First-principles data

* amorphous-state HfF4, reaction HfI* + F* + HI(g) → HfI2* + HF(g) at a top Hf atom (originally bonded to 6 F), 1.39 nm² slab cell: ωB97M-V//r2SCAN+rVV10 (remark: not checked against measurements; one site of one small amorphous model) energy of reaction for ligand uptake 0.43 eV
* corundum (Al2O3), Ru substituting for Al (RuAl): HSE06 r_min(Ru–O), charge state q = +2 1.88 Å, Ru off-site displacement, q = +2 0.06 Å, r_min(Ru–O), charge state q = +1 1.93 Å, Ru off-site displacement, q = +1 0.06 Å, r_min(Ru–O), charge state q = 0 2.00 Å, Ru off-site displacement, q = 0 0.04 Å